Relaxed structures from a DFT study of randomly placed Cl atoms on Rh sites in Rh (Fm-3m); 2.9 per 100 lattice sites

They can include metastable forms, forms that only their symmetry keeps from distorting, and reference structures, such as a clean host or a free molecule. Many lattices were held, and may come from another functional. Learned potentials proposed many of the starting structures, and made any amorphous part.

A periodic cell (6 Cl and 202 Rh atoms), relaxed in PBEsol with the lattice free:
208
Lattice="3.7886 -9.4602 9.4669 3.7814 -7.5695 -11.3587 13.2359 5.6708 0.0045" pbc="T T T"
Rh 11.361 -5.681 -9.483
Rh 13.207 -3.755 -9.482
Rh 17.047 -3.76 -9.453
Rh 15.125 -1.894 -9.462
Rh 5.651 -7.547 -9.423
Rh 7.542 -5.669 -9.396
Rh 9.454 -3.778 -9.448
Rh 3.785 -7.555 -7.552
Rh 11.351 -7.578 -7.55
Rh 5.681 -5.675 -7.569
Rh 9.465 -5.676 -7.56
Rh 7.569 -3.774 -7.56
Rh 11.342 -3.782 -7.567
Rh 13.229 -1.889 -7.566
Rh 15.123 0.014 -7.552
Rh 5.678 -9.461 -7.542
Rh 9.459 -9.466 -7.54
Rh 7.568 -7.56 -7.539
Rh 13.194 -5.684 -7.539
Rh 17.068 -5.693 -7.52
Rh 15.126 -3.739 -7.525
Rh 5.678 -11.358 -5.666
Rh 9.455 -11.349 -5.673
Rh 7.569 -9.464 -5.686
Rh 11.347 -9.467 -5.662
Rh 5.682 -7.57 -5.674
Rh 9.457 -7.569 -5.669
Rh 13.222 -7.582 -5.659
Rh 17.031 -7.589 -5.652
Rh 7.567 -5.673 -5.666
Rh 11.349 -5.68 -5.667
Rh 15.128 -5.69 -5.651
Rh 3.81 -5.644 -5.698
Rh 5.672 -3.785 -5.681
Rh 9.463 -3.794 -5.674
Rh 13.219 -3.795 -5.665
Rh 17.039 -3.8 -5.652
Rh 7.577 -1.906 -5.706
Rh 11.342 -1.899 -5.681
Rh 15.132 -1.916 -5.709
Rh 13.201 0.021 -5.703
Rh 9.454 -13.227 -3.788
Rh 7.572 -11.354 -3.775
Rh 11.34 -11.347 -3.774
Rh 15.124 -11.347 -3.765
Rh 5.68 -9.467 -3.775
Rh 9.458 -9.464 -3.777
Rh 13.229 -9.461 -3.78
Rh 17.02 -9.465 -3.772
Rh 3.833 -7.598 -3.774
Rh 7.566 -7.573 -3.782
Rh 11.344 -7.571 -3.771
Rh 15.129 -7.575 -3.773
Rh 18.917 -7.576 -3.771
Rh 5.672 -5.672 -3.787
Rh 9.46 -5.687 -3.782
Rh 13.239 -5.685 -3.775
Rh 17.023 -5.691 -3.77
Rh 3.806 -3.798 -3.807
Rh 7.572 -3.8 -3.799
Rh 11.344 -3.79 -3.775
Rh 15.139 -3.809 -3.782
Rh 5.713 -1.887 -3.824
Rh 9.461 -1.898 -3.791
Rh 13.192 -1.93 -3.78
Rh 7.562 -0.047 -3.822
Rh 11.354 -0.004 -3.783
Rh 13.194 1.901 -3.787
Cl 15.123 -0.493 -3.741
Cl 3.438 -2.188 -2
Rh 7.568 -17.002 -1.881
Rh 9.439 -15.106 -1.869
Rh 7.569 -13.237 -1.883
Rh 11.346 -13.241 -1.869
Rh 5.687 -11.363 -1.886
Rh 9.456 -11.348 -1.882
Rh 13.232 -11.341 -1.879
Rh 17.028 -11.336 -1.877
Rh 7.568 -9.461 -1.887
Rh 11.347 -9.457 -1.881
Rh 15.129 -9.458 -1.887
Rh 18.916 -9.454 -1.883
Rh 5.684 -7.583 -1.88
Rh 9.452 -7.568 -1.887
Rh 13.24 -7.572 -1.885
Rh 17.023 -7.575 -1.88
Rh 7.575 -5.691 -1.891
Rh 11.346 -5.686 -1.885
Rh 15.13 -5.686 -1.886
Rh 1.822 -3.85 -1.889
Rh 5.728 -3.813 -1.896
Rh 9.452 -3.797 -1.893
Rh 13.226 -3.805 -1.877
Rh 17.037 -3.813 -1.871
Rh 7.567 -1.886 -1.898
Rh 11.336 -1.929 -1.89
Rh 5.736 -0.043 -1.948
Rh 9.473 -0.041 -1.876
Rh 13.192 0.009 -1.856
Rh 11.327 1.883 -1.857
Rh 13.222 3.787 -1.88
Rh 15.111 -13.22 -1.848
Rh 3.832 -5.663 -1.85
Rh 15.13 -1.942 -1.837
Cl 4.008 0.31 -0.444
Rh 7.571 -15.125 0.01
Rh 9.459 -13.234 0.012
Rh 7.57 -11.35 0.008
Rh 11.346 -11.349 0.008
Rh 15.128 -11.337 0.011
Rh 5.679 -9.472 0.016
Rh 9.46 -9.46 0.007
Rh 13.247 -9.464 0.009
Rh 17.026 -9.457 0.012
Rh 3.795 -7.582 0.014
Rh 7.569 -7.578 0.005
Rh 11.349 -7.571 0.004
Rh 15.131 -7.569 0.004
Rh 18.917 -7.574 0.012
Rh 5.698 -5.695 0.016
Rh 9.456 -5.682 0.005
Rh 13.238 -5.684 0.005
Rh 17.021 -5.685 0.009
Rh 3.805 -3.867 0.027
Rh 7.585 -3.804 0.004
Rh 11.337 -3.797 0.01
Rh 15.131 -3.802 0.007
Rh 1.787 -1.881 0.019
Rh 5.781 -1.927 0.007
Rh 9.453 -1.905 0.003
Rh 13.23 -1.919 0.006
Rh 7.562 -0.013 0.022
Rh 11.337 -0.021 -0.002
Rh 15.115 -0.021 0.002
Rh 9.477 1.872 0.039
Rh 13.202 1.873 0.009
Rh 11.349 3.806 -0.004
Rh 5.683 1.911 0.054
Cl 3.771 -1.852 1.359
Rh 7.568 -13.238 1.899
Rh 9.455 -11.353 1.897
Rh 13.241 -11.355 1.904
Rh 5.676 -11.345 1.893
Rh 7.568 -9.461 1.893
Rh 11.353 -9.457 1.89
Rh 15.13 -9.466 1.883
Rh 5.679 -7.573 1.905
Rh 9.456 -7.565 1.893
Rh 13.238 -7.569 1.893
Rh 17.021 -7.565 1.897
Rh 3.781 -5.676 1.918
Rh 7.572 -5.694 1.901
Rh 11.35 -5.681 1.895
Rh 15.128 -5.686 1.901
Rh 1.845 -3.82 1.91
Rh 5.716 -3.816 1.926
Rh 9.462 -3.792 1.899
Rh 13.236 -3.791 1.896
Rh 17.013 -3.787 1.9
Rh 7.559 -1.911 1.932
Rh 11.35 -1.88 1.882
Rh 15.133 -1.911 1.9
Rh 13.257 -0.052 1.88
Rh 9.433 -0.035 1.876
Rh 5.708 0.004 1.955
Cl 11.388 1.936 2.402
Rh 7.575 -11.347 3.793
Rh 5.666 -9.457 3.779
Rh 9.464 -9.463 3.769
Rh 13.257 -9.465 3.774
Rh 3.78 -7.563 3.786
Rh 7.566 -7.562 3.776
Rh 11.349 -7.581 3.784
Rh 15.126 -7.568 3.789
Rh 18.904 -7.556 3.775
Rh 5.674 -5.67 3.794
Rh 9.454 -5.666 3.776
Rh 13.246 -5.669 3.774
Rh 17.018 -5.684 3.796
Rh 3.78 -3.793 3.81
Rh 7.569 -3.774 3.786
Rh 11.35 -3.776 3.785
Rh 15.134 -3.785 3.79
Rh 9.453 -1.9 3.794
Rh 13.239 -1.903 3.797
Rh 11.34 -0.053 3.827
Rh 15.13 -0.016 3.805
Rh 5.644 -11.348 5.645
Rh 7.58 -9.431 5.633
Rh 9.448 -7.568 5.631
Rh 11.333 -5.619 5.628
Rh 5.666 -7.556 5.657
Rh 13.276 -7.599 5.652
Rh 3.781 -5.673 5.685
Rh 7.568 -5.657 5.666
Rh 15.13 -5.66 5.682
Rh 9.451 -3.773 5.681
Rh 13.255 -3.779 5.678
Rh 17.011 -3.778 5.68
Rh 11.346 -1.896 5.692
Rh 15.13 -1.903 5.699
Cl 11.555 -7.244 7.289
Rh 7.564 -7.49 7.497
Rh 5.62 -9.421 7.551
Rh 3.792 -7.541 7.565
Rh 9.435 -5.626 7.584
Rh 13.272 -5.639 7.611
Rh 15.133 -3.774 7.583

A periodic cell (6 Cl and 202 Rh atoms), relaxed in PBEsol with the lattice free:
208
Lattice="3.7873 -7.5737 -11.3569 -11.3542 3.7871 -7.5687 7.566 11.353 -3.7835" pbc="T T T"
Rh -1.903 3.798 -20.816
Rh -0.005 5.677 -20.818
Rh -5.686 -1.885 -18.927
Rh -3.785 -0.003 -18.929
Rh -1.911 1.892 -18.917
Rh -3.793 3.786 -18.928
Rh -0.019 3.787 -18.921
Rh -1.905 5.675 -18.929
Rh 1.875 5.68 -18.913
Rh -0.013 7.565 -18.934
Rh -0.013 5.666 -17.051
Rh -0.031 9.453 -17.054
Rh -5.685 -3.784 -17.033
Rh -7.574 -1.901 -17.04
Rh -3.802 -1.884 -17.026
Rh -5.679 -0.002 -17.033
Rh -1.894 -0.014 -17.029
Rh 1.889 0 -17.002
Rh -3.784 1.883 -17.042
Rh -0.022 1.898 -17.019
Rh 3.798 1.896 -17.017
Rh -1.903 3.779 -17.042
Rh 1.887 3.775 -17.034
Rh 5.681 3.781 -17.029
Rh -3.796 5.664 -17.037
Rh 3.791 5.665 -17.043
Rh -1.914 7.564 -17.049
Rh 1.872 7.557 -17.037
Rh -7.58 -0.004 -15.157
Rh -5.683 1.885 -15.152
Rh -3.799 3.782 -15.162
Rh -0.002 3.776 -15.152
Rh 1.876 5.64 -15.169
Rh -1.895 5.664 -15.156
Rh 5.695 5.661 -15.158
Rh -0.055 7.545 -15.182
Rh -3.8 7.559 -15.154
Rh 3.836 7.561 -15.2
Rh 1.824 9.443 -15.19
Rh -3.797 -3.787 -15.135
Rh 0.016 -3.777 -15.13
Rh -5.686 -1.896 -15.144
Rh -1.899 -1.891 -15.133
Rh 1.898 -1.891 -15.135
Rh -3.791 -0.005 -15.124
Rh 0.006 0.004 -15.143
Rh 3.788 -0.002 -15.138
Rh -1.899 1.894 -15.139
Rh 1.895 1.892 -15.142
Rh 5.678 1.886 -15.137
Rh 3.788 3.783 -15.144
Rh 7.575 3.768 -15.139
Rh -1.909 9.474 -15.138
Cl 2.226 7.772 -13.497
Rh -1.887 -3.786 -13.259
Rh -3.773 -1.898 -13.27
Rh 0.003 -1.891 -13.252
Rh -5.706 -0.019 -13.295
Rh -1.884 -0.003 -13.257
Rh -7.582 1.897 -13.267
Rh -3.773 1.91 -13.291
Rh 0.002 1.888 -13.251
Rh 3.787 1.889 -13.251
Rh -5.693 3.788 -13.268
Rh -1.896 3.769 -13.276
Rh 1.893 3.794 -13.253
Rh 5.68 3.778 -13.253
Rh 9.459 3.779 -13.252
Rh 0 5.639 -13.268
Rh -3.805 5.652 -13.275
Rh -1.889 7.506 -13.312
Rh -5.689 7.566 -13.261
Rh -3.823 9.486 -13.284
Rh -1.912 11.392 -13.268
Rh -0.003 -5.679 -13.245
Rh 1.891 -3.783 -13.244
Rh 3.786 -1.886 -13.241
Rh 7.57 -1.893 -13.25
Rh 1.894 0.002 -13.249
Rh 5.681 -0.006 -13.249
Rh 7.564 1.887 -13.248
Rh 3.805 5.64 -13.239
Rh 7.568 5.667 -13.249
Rh 5.678 7.548 -13.246
Rh -0.058 9.505 -13.241
Rh 1.886 -5.676 -11.358
Rh 0.011 -3.793 -11.352
Rh 3.789 -3.792 -11.357
Rh -1.856 -1.902 -11.384
Rh 1.893 -1.895 -11.361
Rh 5.679 -1.899 -11.357
Rh -7.586 -0.001 -11.382
Rh -0.011 -0.005 -11.368
Rh 3.785 -0.01 -11.368
Rh -9.469 1.892 -11.368
Rh -5.735 1.928 -11.371
Rh -1.843 1.915 -11.381
Rh 1.895 1.885 -11.363
Rh 5.672 1.887 -11.355
Rh -7.571 3.784 -11.359
Rh -3.782 3.777 -11.381
Rh 0.012 3.788 -11.363
Rh 3.794 3.774 -11.366
Rh 7.566 3.777 -11.354
Rh -1.896 5.642 -11.393
Rh -5.677 5.688 -11.378
Rh 5.684 5.66 -11.355
Rh 9.45 5.67 -11.365
Rh -3.817 7.548 -11.375
Rh 7.564 7.564 -11.361
Cl -1.847 8.941 -11.439
Rh -5.668 9.481 -11.357
Rh -3.797 11.377 -11.357
Rh -1.886 13.229 -11.355
Rh 1.88 5.646 -11.347
Rh 0.037 7.502 -11.347
Rh 3.807 7.551 -11.318
Rh 1.846 9.513 -11.32
Rh -0.019 11.375 -11.345
Cl -4.102 0.245 -11.084
Rh 1.901 -3.791 -9.465
Rh 0.005 -1.912 -9.48
Rh 3.784 -1.897 -9.477
Rh -1.844 -0.026 -9.456
Rh 1.895 -0.005 -9.475
Rh 5.67 -0.008 -9.475
Rh -7.6 1.904 -9.471
Rh -3.739 1.911 -9.475
Rh -0.001 1.898 -9.453
Rh 3.784 1.89 -9.477
Rh -9.465 3.787 -9.456
Rh -5.712 3.824 -9.499
Rh -1.88 3.805 -9.487
Rh 1.914 3.771 -9.463
Rh 5.675 3.779 -9.47
Rh 0.035 5.642 -9.481
Rh -7.58 5.689 -9.471
Rh -3.808 5.652 -9.502
Rh 3.792 5.676 -9.468
Rh 7.562 5.672 -9.466
Rh -5.675 7.572 -9.474
Rh 1.888 7.567 -9.491
Rh 5.679 7.566 -9.463
Rh 9.447 7.562 -9.476
Rh -3.85 9.52 -9.46
Rh 0.035 9.519 -9.452
Rh 3.78 9.454 -9.459
Rh -1.914 11.372 -9.458
Rh -3.728 -1.882 -9.435
Rh -5.749 -0.025 -9.411
Rh 1.889 11.341 -9.429
Rh -0.048 13.244 -9.425
Cl -1.93 7.561 -8.906
Rh -1.87 -1.907 -7.563
Rh 1.896 -1.905 -7.591
Rh -3.742 -0.038 -7.586
Rh -0.007 -0.03 -7.605
Rh 3.791 -0.012 -7.593
Rh -1.895 1.892 -7.585
Rh 1.921 1.906 -7.618
Rh 5.666 1.884 -7.586
Rh -7.615 3.812 -7.579
Rh -3.751 3.818 -7.597
Rh -0.01 3.793 -7.585
Rh 3.798 3.791 -7.575
Rh -5.696 5.672 -7.577
Rh 1.9 5.672 -7.571
Rh 5.67 5.678 -7.58
Rh 3.78 7.568 -7.574
Rh 7.551 7.573 -7.583
Rh 1.898 9.459 -7.556
Rh 5.668 9.456 -7.564
Rh 3.79 11.344 -7.556
Rh -0.008 11.361 -7.556
Rh 1.886 13.236 -7.574
Rh -1.889 5.628 -7.529
Rh -3.847 7.571 -7.537
Rh 0.044 7.569 -7.543
Rh -1.899 9.525 -7.541
Cl -5.442 2.199 -7.3
Rh -0.004 -1.887 -5.678
Rh -1.913 -0.029 -5.679
Rh 1.92 -0.048 -5.707
Rh 3.782 1.896 -5.691
Rh -1.896 3.807 -5.668
Rh 1.921 3.821 -5.687
Rh 0.01 5.656 -5.666
Rh 3.787 5.683 -5.679
Rh 1.889 7.572 -5.678
Rh 5.667 7.57 -5.676
Rh 3.779 9.459 -5.68
Rh 7.565 9.458 -5.678
Rh 5.668 11.35 -5.669
Rh -3.728 1.864 -5.642
Rh -5.706 3.834 -5.627
Rh -3.799 5.689 -5.645
Cl 0.373 1.734 -5.521
Rh -0.033 -0.016 -3.755
Rh -1.925 1.902 -3.758
Rh -0.02 3.822 -3.754
Rh 3.794 3.802 -3.783
Rh 1.897 5.682 -3.781
Rh 3.783 7.574 -3.784
Rh 5.666 9.468 -3.786
Rh 7.561 11.352 -3.786
Rh 1.926 1.917 -3.738
Rh -0.015 1.899 -1.896
Rh 1.891 3.796 -1.885

A periodic cell (6 Cl and 202 Rh atoms), relaxed in PBEsol with the lattice free:
208
Lattice="-0.0044 7.5682 11.3639 -0.0002 -11.3529 7.5762 15.1393 -0.0025 -0.0042" pbc="T T T"
Rh 0.03 -1.905 1.777
Rh 11.3 -1.917 1.842
Rh 1.902 0.044 1.831
Rh 13.256 0.04 1.844
Rh 7.565 -1.902 1.887
Rh 5.715 0.011 1.875
Rh 9.45 0.01 1.883
Cl 3.538 -1.914 2.405
Cl 12.954 -1.684 3.512
Rh 1.932 -5.658 3.795
Rh 9.461 -5.682 3.789
Rh 13.213 -5.639 3.819
Rh 15.128 -3.885 3.788
Rh 3.817 -3.807 3.822
Rh 7.579 -3.787 3.792
Rh 11.322 -3.819 3.801
Rh 5.729 -1.89 3.821
Rh 9.463 -1.9 3.797
Rh 3.805 0.012 3.813
Rh 7.581 0.001 3.787
Rh 11.312 0.04 3.813
Rh 0.011 0.117 3.8
Rh 1.92 1.892 3.795
Rh 5.69 1.891 3.789
Rh 9.465 1.892 3.788
Rh 13.239 1.899 3.797
Cl 1.115 -1.893 3.857
Rh 5.699 -7.567 5.687
Rh 9.455 -7.576 5.687
Rh 13.224 -7.564 5.677
Rh 1.893 -7.541 5.732
Rh 3.809 -5.659 5.7
Rh 7.576 -5.681 5.688
Rh 11.342 -5.681 5.697
Rh 15.133 -5.663 5.709
Rh 1.92 -3.806 5.723
Rh 5.7 -3.79 5.695
Rh 9.454 -3.795 5.69
Rh 13.226 -3.811 5.725
Rh 3.817 -1.888 5.705
Rh 7.576 -1.893 5.687
Rh 11.324 -1.906 5.717
Rh 1.916 0.019 5.729
Rh 5.696 0.005 5.693
Rh 9.454 0.009 5.688
Rh 13.239 0.034 5.735
Rh 3.801 1.876 5.691
Rh 7.574 1.894 5.684
Rh 11.346 1.904 5.692
Rh 15.135 1.897 5.704
Rh 1.894 3.766 5.731
Rh 5.69 3.779 5.684
Rh 15.105 -1.899 5.803
Rh 1.895 -9.466 7.539
Rh 5.701 -9.467 7.57
Rh 9.458 -9.461 7.57
Rh 13.228 -9.461 7.569
Rh 3.818 -7.579 7.57
Rh 7.579 -7.57 7.569
Rh 11.343 -7.572 7.577
Rh 15.121 -7.574 7.56
Rh 1.895 -5.675 7.593
Rh 5.689 -5.68 7.58
Rh 9.459 -5.684 7.583
Rh 13.231 -5.688 7.593
Rh 3.803 -3.78 7.58
Rh 7.575 -3.792 7.582
Rh 11.336 -3.787 7.586
Rh 15.136 -3.789 7.592
Rh 1.927 -1.884 7.579
Rh 5.692 -1.89 7.583
Rh 9.452 -1.895 7.577
Rh 13.223 -1.902 7.574
Rh 3.797 0.009 7.59
Rh 7.581 0.002 7.581
Rh 11.346 -0.003 7.578
Rh 15.127 0 7.594
Rh 1.893 1.903 7.585
Rh 5.688 1.89 7.575
Rh 9.459 1.9 7.573
Rh 13.237 1.9 7.585
Rh 3.796 3.79 7.573
Rh 7.567 3.787 7.567
Rh 11.349 3.792 7.567
Rh 15.135 3.788 7.567
Rh 3.814 -9.494 9.44
Rh 15.132 -9.457 9.444
Rh 1.893 -7.623 9.394
Rh 1.897 3.78 9.444
Rh 13.24 3.779 9.449
Rh 15.131 5.675 9.449
Rh 7.575 -9.456 9.464
Rh 11.349 -9.45 9.457
Rh 5.69 -7.576 9.465
Rh 9.454 -7.578 9.475
Rh 13.245 -7.571 9.464
Rh 3.82 -5.654 9.454
Rh 7.57 -5.679 9.475
Rh 11.344 -5.685 9.473
Rh 15.112 -5.663 9.454
Rh 1.896 -3.756 9.451
Rh 5.687 -3.784 9.469
Rh 9.456 -3.792 9.472
Rh 13.238 -3.798 9.464
Rh -0.001 -1.9 9.468
Rh 3.791 -1.896 9.468
Rh 7.567 -1.896 9.459
Rh 11.343 -1.897 9.478
Rh 1.898 0.006 9.469
Rh 5.685 0.001 9.467
Rh 9.454 0 9.461
Rh 13.231 0.001 9.486
Rh -0.001 1.895 9.46
Rh 3.802 1.889 9.458
Rh 7.572 1.894 9.464
Rh 11.338 1.89 9.462
Rh 5.684 3.781 9.466
Rh 9.455 3.779 9.463
Rh 3.795 5.679 9.479
Rh 7.568 5.671 9.453
Rh 11.348 5.671 9.46
Cl 1.994 -6.09 11.162
Rh 13.212 -1.914 11.325
Rh 0.019 0 11.306
Rh 3.8 -0.001 11.35
Rh 1.908 1.889 11.333
Rh 13.222 1.903 11.316
Rh -0.003 3.778 11.328
Rh 3.808 3.775 11.326
Rh 11.34 3.773 11.345
Rh 1.901 5.671 11.3
Rh 13.237 5.667 11.344
Rh 3.83 -7.614 11.38
Rh 7.563 -7.571 11.364
Rh 11.351 -7.564 11.365
Rh 15.114 -7.595 11.378
Rh 5.672 -5.669 11.368
Rh 9.456 -5.684 11.356
Rh 13.256 -5.674 11.365
Rh 3.81 -3.765 11.37
Rh 7.571 -3.784 11.361
Rh 11.342 -3.793 11.358
Rh 15.127 -3.782 11.355
Rh 1.898 -1.933 11.369
Rh 5.69 -1.886 11.358
Rh 9.457 -1.897 11.36
Rh 7.568 -0.012 11.356
Rh 11.339 -0.008 11.351
Rh 5.692 1.891 11.351
Rh 9.458 1.884 11.353
Rh 7.567 3.782 11.354
Rh 5.688 5.673 11.353
Rh 9.456 5.671 11.354
Rh 7.571 7.559 11.358
Rh 7.578 -5.672 13.247
Rh 1.881 -3.807 13.242
Rh 13.23 -3.78 13.249
Rh 0.001 -1.947 13.219
Rh 3.811 -1.918 13.23
Rh 11.322 -1.91 13.247
Rh 1.9 0.039 13.189
Rh 5.693 0.002 13.247
Rh 9.47 0.002 13.249
Rh 0.014 1.922 13.218
Rh 3.815 1.92 13.225
Rh 7.578 1.88 13.25
Rh 11.328 1.892 13.241
Rh 13.232 3.715 13.209
Rh 1.908 3.757 13.181
Rh 5.71 3.764 13.237
Rh 9.441 3.774 13.248
Rh 9.459 -7.567 13.254
Rh 13.238 -7.565 13.257
Rh 3.816 -5.658 13.284
Rh 11.347 -5.676 13.252
Rh 15.108 -5.662 13.274
Rh 5.688 -3.784 13.257
Rh 9.454 -3.794 13.254
Rh 7.575 -1.895 13.258
Cl 13.631 -0.081 13.453
Rh 1.889 -5.648 15.126
Rh 3.803 -3.813 15.146
Rh 7.573 -3.785 15.147
Rh 11.342 -3.792 15.146
Rh 15.126 -3.803 15.147
Rh 5.675 -1.905 15.147
Rh 9.458 -1.897 15.149
Cl 2.033 -1.436 15.1
Rh 7.572 0 15.149
Rh 5.695 1.886 15.15
Rh 5.693 -5.685 15.151
Rh 9.453 -5.678 15.155
Rh 13.231 -5.687 15.162
Rh 13.223 -1.933 15.174
Rh 0.015 0.032 15.218
Rh 3.845 0.049 15.155
Rh 11.311 -0.006 15.167
Rh 1.891 -3.8 17.031
Rh 5.689 -3.791 17.043
Rh 9.456 -3.788 17.042
Rh 13.235 -3.789 17.041
Rh 7.571 -1.901 17.038
Rh 11.339 -1.9 17.046
Rh 3.823 -1.914 17.059
Rh 15.101 -1.922 17.065
Rh -0.002 -3.782 18.91
Rh 3.801 -3.787 18.909
Rh 11.334 -3.784 18.926
